## ZrTi<sub>2</sub>N<sub>3</sub> (space group #71)
DFT (LDA) results
remark: doubtful: it includes the strain energy of another functional's geometry
E<sub>form</sub>: -2.2 eV atom⁻¹